| crystal | system | method | remark | transition-state energy (relative to the separated reactants) [eV] | reverse barrier [eV] |
|---|---|---|---|---|---|
| silanol-terminated SiO2(101) in the α-cristobalite structure, α_OH = 4.9 OH/nm² (single silanols only) | reaction O-SiMe2(NMe2)* + O3 → O-SiMe(NMe2)(CH2-OOOH)* (oxidant's insertion; following O-H* + SiMe2(NMe2)2 → O-SiMe2(NMe2)* + HNMe2; the grafted Si is bonded to one O of the surface), A = 1.63 nm² per surface cell | RPBE//r²SCAN+rVV10 | not checked against measurements; one determinant describes ozone poorly | 0.97 | 1.81 |